Q: What does r2SCAN+rVV10 give for the reaction [C2H5S2]* + MoCl5 → Cl* + [C2H5S2]MoCl4* at a full inhibitor layer of 1,2-ethanedithiol (bound by ethanedithiol → C2H5S2* + ½ H2; 3.4 per nm²) on bare TiN(100) (1.78 nm² cell) (remark: the reference layer relaxed to a lower form)?
A: The net Bader charge of the reacting Ti atom at the TS is 1.89 e, the net Bader charge of the reacting S atom at the TS is -0.52 e, the net Bader charge of the reacting Mo atom at the TS is 1.89 e and the net Bader charge of the reacting Cl atom at the TS is -0.57 e.